First-principles data

compound & method & shortest Al–Co bond length between adsorbate and surface [Å] & shortest adsorbate-surface Al-Al bond length [Å] & intra-adsorbate Al–N bond length [Å] & intra-adsorbate C–N bond length [Å] \\
\hline
Al(N(CH₃)₃) adsorbed at the Al/Co-terminated (110) face of CoAl & rev-vdW-DF2 & 2.26 & 2.69 & 2.03 & 1.49 \\